First-principles data

We ran DFT-HSE06 on a nanosheet of zirconium(IV) sulfide (-1.5% uniaxial strain along the shortest lattice vector) and found that its electron affinity is 5.17 eV.
We ran DFT-PBE on a nanosheet of HfPt$_2$SSe$_5$ (-2% uniaxial strain along the shortest lattice vector) (remark: doubtful) and found that its electron affinity is 4.72 eV.
We ran DFT-PBEsol on a nanosheet of gallium(II) telluride (uniaxially strained in-plane by +4%, normal to a shortest lattice vector, remaining dimensions unchanged) and found that its electron affinity is 3.65 eV.
We ran DFT-PBEsol on a nanosheet of Br$_6$PbZr (biaxial in-plane strain ε = +1.5%) and found that its electron affinity is 4.23 eV.
We ran DFT-PBE on a sheet of SnBiSbTe4 and found that its electron affinity is 4.40 eV.
When a sheet of InGaSSe is calculated with DFT (LDA) (remark: doubtful), the electron affinity is 4.51 eV.
When a nanosheet of arsenic tritelluride (biaxial in-plane strain ε = +1.2%) is calculated with PBE+D3(BJ), the electron affinity is 4.35 eV.
We ran DFT-PBE on a sheet of W2S3Se (+4% uniaxial strain along a shortest lattice vector) (remark: doubtful) and found that its electron affinity is 3.87 eV.
When a nanosheet of SbScSeTe$_2$ (-1% uniaxial strain along the shortest lattice vector) is calculated with DFT-HSE06 (remark: doubtful), the electron affinity is 4.92 eV.
We ran DFT-PBEsol on a nanosheet of molybdenum(VI) oxide (biaxial in-plane strain ε = +2%) and found that its electron affinity is 6.64 eV.
We ran HSE03 on a nanosheet of PtS$_3$SeTi (remark: doubtful) and found that its electron affinity is 5.07 eV.
We ran DFT-r2SCAN on a two-dimensional crystal of VReS4 and found that its electron affinity is 4.61 eV.
We ran DFT-PBE on a sheet of TiSSe (on the lattice of SnSSe) (remark: doubtful) and found that its electron affinity is 5.40 eV.
When a sheet of SnO is calculated with DFT-PBE, the electron affinity is 2.87 eV.
When a nanosheet of Hf$_3$S$_4$Se$_2$ (uniaxial strain of -1% in the sheet plane, transverse to the shortest primitive vector) is calculated with DFT-PBE, the electron affinity is 5.04 eV.
When a nanosheet of GST124 is calculated with DFT-PBEsol (remark: doubtful), the electron affinity is 4.71 eV.